DFT results

Q: What does PET-MAD (a learned potential) give for B hopping along O-Si³⁺-O in amorphous SiO2 with an oxygen vacancy (around 2: Si-O-Si 115° and 119°) at -3.0% strain?
A: The hop reaction energy (E$_{FS}$ − E$_{IS}$) is -0.874 eV and the activation barrier E$_{a}$ for the diffusion jump is 1.68 eV.

Q: What does r2SCAN (VASP, relaxed) give for the O→Si⁴⁺→O hopping pathway for O in a-SiO$_{2}$ at ε = +3.0% (structure G, site 60, θ(Si–O–Si) = 130°, 148°)?
A: The hop reaction energy (E$_{FS}$ − E$_{IS}$) is -1.35 eV and the activation barrier E$_{a}$ for the diffusion jump is 1.40 eV.